Computed values

HSE06 run on ZnMnS2 (space group P-4m2), temperature: 300 finished: share of the heat-carrying phonons' scattering that is by four-phonon collisions at 300 K by the Boltzmann equation in HSE06 = 20.7 %, free path beyond which half of the heat is carried at 300 K by the Boltzmann equation in HSE06 = 273.1 nm